First-principles data

We ran TASK on a near-interface O vacancy in SiO₂/4H-SiC(112̄0) (3.9 Å into the amorphous SiO2 from interface 1, at a site bonded to 2 Si) (remark: one site in one model; one charge is only metastable; the same calculation in HSE06 missed its lab check) and found that its (+1/0) charge transition level above the VBM of 4H-SiC is -1.77 eV.